optB86b-vdW gives Al1 Ru3 U2 (P63/mmc, #194) (remark: doubtful: it includes the strain energy of another functional's geometry) an E_form of -0.3 eV atom⁻¹.